Simulation summary

Within r2SCAN, HfTa$_{2}$VO$_{8}$ (space group C222, no. 21) (under an applied pressure of 9 GPa) is found to have a longest O–neighbour distance in the first coordination sphere of 2.138 Å and a change in cell volume of -5.296 %.
BaPbTi2O6 (space group Amm2) (+0.8% uniaxial strain along [010]) was studied in r2SCAN, where its longest O–neighbour distance in the first coordination sphere equals 1.992 Å and its strain averaged over the two transverse directions equals -0.111 %.
Within r2SCAN, Sr3LaRuZnO8 (space group Amm2) is found to have a longest O–neighbour distance in the first coordination sphere of 2.379 Å.
Within r2SCAN, Pb$_{2}$Hf$_{2}$ZrO$_{8}$ (space group C2/m, no. 12) (under an applied pressure of 20 GPa) is found to have a longest O–neighbour distance in the first coordination sphere of 2.304 Å and a change in cell volume of -14.34 %.
C6H5ClN2O2 (space group Pc) (at 1.5 GPa) was studied in rVV10, where its longest O–neighbour distance in the first coordination sphere equals 1.274 Å and its change in cell volume equals -8.577 %.
Within HSE06, bismuth oxysulphide (space group Pnnm, no. 58) ((100) in-plane biaxial strain of +1.5%) is found to have a longest O–neighbour distance in the first coordination sphere of 2.423 Å.
silicon(IV) oxide (space group Ama2, no. 40) was studied in HSE06, where its longest O–neighbour distance in the first coordination sphere equals 1.610 Å.
Within r2SCAN+D3(BJ), C$_{14}$H$_{14}$Cl$_{2}$N$_{2}$OZn (space group P$\bar{1}$, no. 2) is found to have a longest O–neighbour distance in the first coordination sphere of 1.437 Å.
CH$_{3}$N$_{3}$O$_{2}$S (space group P$\bar{1}$, no. 2) (under an applied pressure of 1 GPa) was studied in r2SCAN+D3(BJ), where its longest O–neighbour distance in the first coordination sphere equals 1.438 Å and its change in cell volume equals -6.102 %.
C$_{2}$H$_{12}$N$_{12}$O$_{4}$ (space group C2/c, no. 15) (under an applied pressure of 3 GPa) was studied in HSE06+D3, where its longest O–neighbour distance in the first coordination sphere equals 1.005 Å and its change in cell volume equals -8.394 %.
Within HSE06, post-perovskite magnesium metagermanate is found to have a longest O–neighbour distance in the first coordination sphere of 2.026 Å.
Ba$_{4}$Mg$_{4}$AsP$_{3}$O$_{2}$ (space group Amm2, no. 38) ((010) in-plane biaxial strain of -1.5%) was studied in HSE06, where its longest O–neighbour distance in the first coordination sphere equals 2.160 Å and its out-of-plane strain ε$_{⊥}$ for the (010) orientation equals 0.153 %.